DFT results

r2SCAN meta-GGA gives La<sub>3</sub>NiPt (space group No. 11) an energy of formation of -0.62 eV/atom. r2SCAN meta-GGA gives the (001) surface of HfNbNi6 (space group Pmm2) an adsorption energy of whole H2O in r2SCAN of -0.52 eV. r2SCAN meta-GGA gives YPdPb (space group No. 189) a shear modulus of 40 GPa and a Young's modulus of 105 GPa. r2SCAN meta-GGA gives Fe4CoGe2 (space group R-3m) a shear modulus of 64 GPa and a Young's modulus of 167 GPa.